First-principles data

1. fluorinated monoclinic HfO2(001), with 7.6 bridging F per nm², recoil ejection of F from the surface, kick 50° from the outward normal at a random open azimuth to the F atom, which has 2 F-Hf bonds to the surface and is outermost, 1.06 nm² cell at 0 K: r²SCAN+rVV10 on r²SCAN geometries (remark: not checked against measurements) frozen-geometry removal energy E_rem of neutral F 7.41 eV
2. hydrogen-terminated silicon (110) surface (one H per topmost atom) after uptake of 0.8 HF per square nanometer, recoil ejection of SiHF from the surface, COM kick to SiHF along the outward normal, 2 Si-Si bonds to slab, group's Si at depth 1.45 Å from topmost atom, A_cell = 1.25 nm², T = 0 K: r²SCAN+rVV10 on r²SCAN geometries (remark: the same calculation in r2SCAN missed its lab check on differences between elements' cohesive energies) energy cost of removing a neutral SiHF group with both fragment and surface held rigid 4.90 eV